SiHCl$_3$* → SiHCl$_2$* + Cl* on Si-precovered Co/Si-terminated CoSi(100) (13.7 Si/nm²), 1.17 nm² of surface per periodic cell
functional: rev-vdW-DF2
remark: the saddle is mainly another motion than the bond's breaking
Si-Cl distance in the transition state (breaking bond): 2.18 Å
magnitude of the transition state's imaginary frequency (rigid slab): 28 cm-1
net Bader charge on the adsorbate in the transition state: -0.46 e
zero-point correction to the forward barrier: -0.02 eV

a 4-layer stack of MoSi2N4 in AbBcBbA BcCaCcB CaAbAaC BcCaCcB stacking, sites lettered from the bottom, anions in capitals
functional: rev-vdW-DF2
remark: not checked against measurements; this method probably binds layers somewhat too strongly
interlayer binding energy (per interface): 22.92 meV/Å²

Ru at the Σ9 symmetric tilt GB in fcc Rh with boundary plane (221) and tilt axis [1-10], substituted for Rh, areal solute concentration 1.15 atoms/nm²
functional: DFT-r2SCAN
shortest Ru-Rh distance: 2.66 Å
Bader charge of the Ru solute: 0.27 e
expansion normal to the boundary, relative to the clean one: 0.00 Å

pristine β-Si$_3$N$_4$(10-10), N atom (in C6H6N; bonded to H and C, and to Si of the surface) of reacted aniline (split into C6H6N (on Si) and H (on N)), adsorbed at an areal density of 0.76/nm²
functional: r2SCAN+rVV10
remark: other products may be lower
bond length N-H: 1.02 Å
bond length N-C: 1.39 Å
bond length N-Si (to the surface): 1.78 Å
height above the adsorbate-free surface's top heavy atom: 2.2 Å

hydrogen-covered Si(001) with a (2×1) reconstruction, reaction Si(SiH3)4(g) + H* → Si(SiH3)3* + SiH4(g) (exchange with a surface group; the two bonds swap partners) at a surface Si atom, calculated in a cell of 2.36 square nanometers
functional: transition-state theory on HSE06-D3(BJ)//r2SCAN+rVV10 with a CCSD(T) cluster correction
remark: not checked against measurements
log10 of the rate constant of crossing the barrier in s⁻¹ (from the adsorbed state, 400 °C): -9.2
log10 of the rate constant of crossing the barrier in s⁻¹ (from the adsorbed state, 600 °C): -4.3
log10 of the rate constant of crossing the barrier in s⁻¹ (from the adsorbed state, 800 °C): -1.2
log10 of the rate constant of crossing the barrier in s⁻¹ (from the adsorbed state, 1000 °C): 0.9

a 6-atom Ta cluster on α-cristobalite SiO2(101) with 2.4 OSiMe3 and 2.4 OH per nm², lowest heaped or upright form
functional: r2SCAN+rVV10
remark: may include a change of the surface itself; an atom lies within the surface
shortest Ta-Ta distance within the cluster: 2.54 Å
shortest distance to a surface O atom: 2.11 Å
net Bader charge on the cluster: 1.43 e
net Hirshfeld spin moment on the cluster: 0.1 μB
adhesion energy against the free cluster frozen in this shape (positive if bound): 2.68 eV

clean rutile TiO$_2$(110) surface, surface O atom (bonded to H and 2 Ti; donating an H bond to S; level with the adsorbate-free surface's top heavy atom) beside the adsorbed product of the step H2S → SH* + H* (H2S dissociates at a bond to H), adsorbed at an areal density of 0.87/nm²
functional: PBEsol ΔSCF on r2SCAN+rVV10 geometries
remark: its lab check passed, but had no case like this; the product may have lower forms
core-level O 1s binding energy (from the vacuum level of the adsorbate-free surface, calibrated to one measured line): 536.87 eV
core-level O 1s binding-energy shift (relative to the substrate's own line): 0.75 eV

MgZnSe2 in P-4m2, Br on Se's site, an ordered alloy
functional: DD-RSH-CAM + a hydrogenic model with r2SCAN's band mass
remark: this method missed its lab check
transition level above valence band (+1/0): 3.71 eV
transition level below conduction band (+1/0): 0.04 eV

beta-Ga2O3 in C2/m, Be on Ga's site next to Mg on Ga's site, in its lowest form at each charge
functional: DD-r2SCAN
remark: the pair may not be bound; not checked against measurements
lowest principal value of the elastic dipole (positive if it expands the crystal) (charge -2, Fermi level at the valence band top): -5.8 eV
middle principal value of the elastic dipole (positive if it expands the crystal) (charge -2, Fermi level at the valence band top): -4.1 eV
highest principal value of the elastic dipole (positive if it expands the crystal) (charge -2, Fermi level at the valence band top): -2.3 eV

Sb on W's site in amorphous W39Si23N38, mean over sites
functional: RPBE on r2SCAN geometries
remark: not checked against measurements; a learned potential made the glass; some hops end in hardly any well; sites were chosen for an easy hop of the host's atom
barrier to hop into a neighbouring W vacancy: 1.40 eV

isolated Ge adatom on a 1T-PtS$_2$ monolayer
functional: transition-state theory on PBEsol with r2SCAN+rVV10's prefactor
remark: the same calculation in r2SCAN+rVV10 missed its lab check on barriers
rate per path of hopping in the easiest direction (25 °C): 3.6e+09 s⁻¹
rate per path of hopping in the easiest direction (100 °C): 1.3e+10 s⁻¹
rate per path of hopping in the easiest direction (250 °C): 5.5e+10 s⁻¹

ordered Hf$_{0.5}$Zr$_{0.5}$O$_2$ in Pc, monoclinic, Sc–Sc defect pair (Sc$_{\mathrm{Hf}}$–Sc$_{\mathrm{Hf}}$), polar orthorhombic phase, Hf and Zr in alternate (001) planes, charge -1, spin 1/2, about C1 symmetry, nucleus: O with 2 Sc at 2.15 to 2.25 Å and 1 Zr at 2.25 Å, with the most spin
functional: DD-PBE0 on HSE06 geometries
remark: this charge is never the stable one
isotropic ¹⁷O hyperfine coupling a: -41.9 MHz
axial ¹⁷O hyperfine coupling b (A∥ = a + 2b): -121 MHz
quadrupole coupling eQVzz/h of ¹⁷O: -14.1 MHz
net spin on the atom (in its Voronoi cell): 0.817 electrons

aqueous [NbO(C2H3O2)(C2H4O2)(OH)2(H2O)], distorted octahedral, singlet, ligand bound by 2 carboxyl O, protonated at carboxyl O; ligand, in any protonation state: acetate
functional: B3LYP-D4/C-PCM with no outer waters
O-H bond length of the most positive H: 0.971 Å
zero-point energy: 437.9 kJ/mol
coordination number of Nb: 6

BAs in F-43m, cubic, under isotropic tensile stress
functional: HSE06 on r2SCAN geometries
remark: not checked against measurements
ideal hydrostatic tensile strength (estimated at r2SCAN's peak strain): 25.2 GPa

SiH$_2$Cl$_2$* → SiH$_2$Cl* + Cl* on Si-terminated tetragonal WSi$_2$(112) with 8.0 Cl/nm² preadsorbed, 1.24 nm² of surface per periodic cell
functional: harmonic transition-state theory on rev-vdW-DF2
remark: this method missed its lab check on clean surfaces' barriers; the layer has a lower arrangement that the search missed; the barrier may be too high, as the path starts above the reactants' lowest state; the surface itself rearranges; counts from the reactant's rearranged layer; the top may be too high, as its layer is in a higher form than the reactant's; may include a further rebuilding of the surface
log10 of the reaction probability per collision from the gas (300 °C, if the layer doesn't block it): -20.6

Si2N2O in Cmc21, Ti on Si's site, net spin 1 μB at charge -1 and 2 μB at charge -2
functional: HISS
remark: one charge is never the lowest (negative U); such values missed their lab check
emission width at 0 K (hole capture at charge -2): 0.61 eV

Pt at an Ni site in a-Ni$_{55}$W$_{45}$, mean value over the sites sampled
functional: RPBE on r2SCAN geometries
remark: not checked against measurements; a learned potential made the glass
substitution energy (against bulk Pt and bulk Ni): -0.16 eV

rhombohedral LaAlO$_3$, Fe substituting for Al, total spin moment of 5 μB in the 0 charge state and 4 μB in the -1 charge state
functional: DD-r2SCAN
mass-weighted displacement ΔQ between the charge states (0/-1): 1.98 amu^½ Å
largest displacement of an atom between the charge states (0/-1): 0.09 Å

a single W adatom on Ru(0001) with Au in a quarter of its top layer
functional: DFT-PBEsol
remark: not checked against measurements; the added element's arrangement is assumed
hopping diffusion barrier in the easiest direction: 2.079 eV
barrier for exchange with a surface atom: 2.428 eV

gas-phase formation of In(CH$_3$S)F$_2$ and HF from InF$_3$ and CH$_3$SH by protonolysis
functional: transition-state theory with Eckart tunneling on PW6B95-D3(BJ)//ωB97X-D3(BJ)
remark: the same calculation in ωB97M-V missed its lab check on rates; in ωB97M-V at 300 °C it's limited by collisions, so only an upper bound; overstated, as the saddle lies below the reactants
log10 of the rate constant in cm³ molecule⁻¹ s⁻¹ (100 °C, high-pressure limit): -9.4
log10 of the rate constant in cm³ molecule⁻¹ s⁻¹ (200 °C, high-pressure limit): -9.4
log10 of the rate constant in cm³ molecule⁻¹ s⁻¹ (300 °C, high-pressure limit): -9.4
log10 of the rate constant in cm³ molecule⁻¹ s⁻¹ (400 °C, high-pressure limit): -9.5

dissociation step CO(a) → C(a) + O(a) on Mo(110) with a pre-existing adlayer of 10.7 F atoms per nm², 1.12 nm² of surface per periodic cell
functional: r2SCAN+rVV10//rev-vdW-DF2
remark: not checked against measurements; the layer rearranges into a higher form than its reference, and a lower one may exist; the layer has a lower arrangement that the search missed
reaction energy (each species adsorbed separately): -2.06 eV

α-Al$_2$O$_3$ in R-3c, rhombohedral, interstitial Ag atom, charge 0, spin 1/2, about C3 symmetry, nucleus: O with 4 Al at 1.86 to 1.99 Å, 3.39 Å from the atom with the most spin, mean of 3 alike
functional: PBEsol on HSE06 geometries
remark: this charge is never the stable one
isotropic ¹⁷O hyperfine coupling a: -12.5 MHz
axial ¹⁷O hyperfine coupling b (A∥ = a + 2b): -0.54 MHz
quadrupole coupling eQVzz/h of ¹⁷O: 2.26 MHz
net spin on the atom (in its Voronoi cell): 0.007 electrons

monoclinic ZrO2 in P21/c, Sr on Zr's site next to Ta on Zr's site, in its lowest form at each charge
functional: DFT-HSE06
remark: the supercell may bias an open shell's anisotropy; not checked against measurements
change in formation energy at a hydrostatic volume change of -1.5% (charge -2, Fermi level at the valence band top): 202 meV
change in formation energy at a hydrostatic volume change of +1.5% (charge -2, Fermi level at the valence band top): -187 meV
change in formation energy at -2% biaxial strain in the (001) plane (charge -2, Fermi level at the valence band top): 581 meV
change in formation energy at +2% biaxial strain in the (001) plane (charge -2, Fermi level at the valence band top): -504 meV
change in formation energy at -1% strain under uniaxial stress along [100] (charge -2, Fermi level at the valence band top): 131 meV
change in formation energy at +1% strain under uniaxial stress along [100] (charge -2, Fermi level at the valence band top): -136 meV

Al$_2$O$_3$ film on the Ga-terminated GaAs(001) substrate, Ga atom (bonded to 1 O at 1.85 Å and 2 As at 2.35 to 2.40 Å; 0.0 Å from the defect's centre; 1.1 Å into the GaAs from the interface) at a Ga dangling bond (backed by two As and one O) (charge +1; 1.1 Å into the GaAs from the interface) in a stack
functional: PBEsol ΔSCF on HSE06 geometries
remark: atoms' shifts narrowly missed their lab check; one small model of the interface
core-level Ga 2p binding-energy shift (relative to the mean line inside the GaAs without the defect): 0.75 eV
initial-state part of the Ga 2p shift (relative to the mean line inside the GaAs without the defect): 0.49 eV
final-state (screening) part of the Ga 2p shift (relative to the mean line inside the GaAs without the defect): 0.26 eV

the fifth transition state in the aqueous cleavage of the Si-N bond of Si(NH2)F2-NHSiH3 (a cluster model of silicon nitride) by H3PO4 with H3O⁺, 3 further explicit waters, etchant at 1 mol/L, its parts already together, associative path; at this point: Si-N breaks
functional: B3LYP-D4/C-PCM
Si-N distance (bond to the leaving group): 3.140 Å
magnitude of the imaginary frequency: 102 cm-1

platinum silicide (Pt$_2$Si) in I4/mmm, tetragonal, under uniaxial tension along [100], all other stress components relaxed
functional: DFT-PBEsol
remark: not checked against measurements; the crystal gives way abruptly
engineering tensile strain at the peak stress: 8.8 %

gaseous SeBr(NH2), name: amidobromoselenium
functional: G0W0@ωB97X-D3(BJ)//ωB97X-D3(BJ)
binding energy of occupied level 1 (counted from the highest, with levels of like energy grouped): 9.0 eV
binding energy of occupied level 2 (counted from the highest, with levels of like energy grouped): 10.5 eV
binding energy of occupied level 3 (counted from the highest, with levels of like energy grouped): 11.0 eV
binding energy of occupied level 4 (counted from the highest, with levels of like energy grouped): 11.4 eV
binding energy of occupied level 5 (counted from the highest, with levels of like energy grouped): 13.0 eV
binding energy of occupied level 6 (counted from the highest, with levels of like energy grouped): 15.2 eV

strontium fluoride (SrF$_2$) in Fm-3m, cubic, fluorite phase, (001)[110] shear deformation with the remaining strain components free to relax
functional: DFT-r2SCAN
remark: past the first instability in r2SCAN
true shear stress (at 24.5% shear strain): 6.19 GPa
true shear stress (at 28% shear strain): 6.34 GPa
true shear stress (at 31.5% shear strain): 6.13 GPa

amorphous Ga-Zn mixed oxide with a molar Ga-to-Zn ratio of 1:1, Ga atom (neighbours O at 1.84, 1.84, 1.85 and 1.95 Å; H at 1.96 Å; nearest metal Zn at 2.84 Å; 1.96 Å from the defect) at an O vacancy with one H 2.5 Å away (charge 0; as H on metal; the missing O was bonded to 1 Ga and 2 Zn; the metals nearest to the vacant site are Ga at 1.6 Å, Zn at 1.7 Å, Zn at 2.3 Å, Ga at 3.2 Å and Ga at 3.4 Å)
functional: LAK on r2SCAN geometries
remark: not checked against measurements; a learned potential made the glass; the isotropic part lacks core polarization; this form is never the stable one in HSE06
isotropic ⁶⁹Ga hyperfine coupling: -20.4 MHz
principal ⁶⁹Ga hyperfine value (smallest in size): -16.1 MHz
principal ⁶⁹Ga hyperfine value (middle in size): -22.2 MHz
principal ⁶⁹Ga hyperfine value (largest in size): -23.1 MHz

Hf–O bond cleavage in the hafnium silicate cluster model Hf(OSiH$_3$)$_2$(OH)–OSiH$_3$ by aqueous H$_2$O$_2$ with the reagent's O–O bond left intact, plus 3 explicit H2O, etchant conc. 1 M, route beginning with attachment of the incoming group to the metal
functional: PBE0-D3(BJ)/SMD//B3LYP-D4
remark: this method missed its lab check; includes the metal's uptake of water; the metal may hold too few waters; forms with a further bridge, which can be much lower, were left out
Gibbs energy of the reactant complex relative to the separated reactants (25 °C): -33.0 kJ/mol
Gibbs energy of the first transition state relative to the separated reactants (Hf-O forms and H transfer, 25 °C): 18.1 kJ/mol
Gibbs energy of the first intermediate relative to the separated reactants (with the bond whole and a new group other than water on the metal, 25 °C): -31.1 kJ/mol
Gibbs energy of the second transition state relative to the separated reactants (2 H transfers, 25 °C): -5.1 kJ/mol
Gibbs energy of the second intermediate relative to the separated reactants (with the bond whole and a new group other than water on the metal, 25 °C): -4.5 kJ/mol
Gibbs energy of the third transition state relative to the separated reactants (Hf-O breaks, 25 °C): 15.1 kJ/mol

4H-SiC, S–S defect pair (S$_{\mathrm{C}}$–S$_{\mathrm{C}}$), 4H polytype, charge +1, spin 1/2, on the hexagonal site of C and the quasi-cubic site of C, about Cs symmetry, nucleus: Si with 4 C at 1.88 to 1.89 Å, 2.71 Å from the atom with the most spin
functional: PBEsol on HSE06 geometries
remark: the isotropic part lacks core polarization
isotropic ²⁹Si hyperfine coupling a: 2.50 MHz
axial ²⁹Si hyperfine coupling b (A∥ = a + 2b): -1.56 MHz

amorphous In-Zn mixed oxide with a molar In-to-Zn ratio of 2:1, O atom (bonded to 4 In; 2.84 Å from the defect) at an O vacancy (charge +2; the missing O was bonded to 3 In; nearest metals In at 2.4 Å, In at 2.5 Å, Zn at 2.8 Å, In at 3.2 Å and In at 3.4 Å)
functional: HSE06 on r2SCAN geometries
remark: such values missed their lab check; a learned potential made the glass
quadrupole coupling C_Q of ¹⁷O: 3.90 MHz